DFT results

crystal	symmetry	method	ρλ along the worst axis [×10⁻¹⁶ Ω m²]
BaPt₄B	P6/mmm, #191	r2SCAN	35.8
Mg₃Hf₂In₃	Pmmm, #47	r2SCAN	21.8
TiCu6Zn	C2/m	r2SCAN	28.2
Y3Ag3Zn8	Immm	r2SCAN	24.3
La₆CoRh₂Au	R3, #146	r2SCAN	34.5
La2Ir4GeAs3	P-4m2	r2SCAN	28.2
Ti₄AuC₂Sb	P6̄m2, #187	r2SCAN	16.3
Ca₂AuP	Amm2, #38	r2SCAN	416
Ba₂AgGa₂	C2/m, #12	r2SCAN	74.0
Sc₂ZnGa₅	Pbam, #55	r2SCAN	15.6
PdZnAl₄	I4₁/amd, #141	r2SCAN	11.9
Nb₃Mn₈Si	P3m1, #156	r2SCAN	38.2